First-principles data

Task: estimate the optB88-vdW//r²SCAN+rVV10 result for the reaction [C2H5O]* + Ru(chd)(CO)3 → [C2H5O]Ru(chd)(CO)2* + CO (Ru(chd)(CO)3 = tricarbonyl(1,3-cyclohexadiene)ruthenium) at a full inhibitor layer of ethanol (bound by EtOH → C2H5O* + ½ H2; 5.7 per nm²), less one molecule per cell, on clean (0001) surface of ruthenium (lateral cell area: 1.57 nm²) (remark: not checked against measurements; a spectator ligand has slipped on or left its metal).
Answer: final-state energy with products adsorbed, relative to reactants at infinite separation -1.81 eV and ΔE_rxn (separated reactants → separated products) -0.01 eV

Task: estimate the r²SCAN+rVV10 result for a free-standing wurtzite (P6_3mc) AlN(11-20) slab with 10 cation layers (bare slab subjected to a biaxial strain of -2%) (remark: not checked against measurements; the k-mesh can miss a band edge).
Answer: ionisation potential averaged over the two faces 6.05 eV, electron affinity averaged over both surfaces 2.36 eV and calculated electronic band gap (counting any surface states) 3.7 eV

Task: estimate the ωB97M-V/SMD//B3LYP-D4 with 12 explicit outer waters result for the aqueous species Zn(C3H2O4)(OH)(H2O)4⁻ (octahedral, singlet, ligand bound by 1 carboxyl O; ligand, in any protonation state: malonate).
Answer: Σq_IAO(outer H2O) -0.30 e

Q: What does ωB97M-V/C-PCM//B3LYP-D4 give for the aqueous reaction H2O2 + Si(OH)3(OHfF3) → HfF3(OOH) + Si(OH)4 (undissociated molecules at 1 mol/L in pure water, no explicit solvent) (remark: checked against only a few measurements)?
A: The Gibbs free energy change for the reaction at 25 °C is 3.2 kJ mol⁻¹.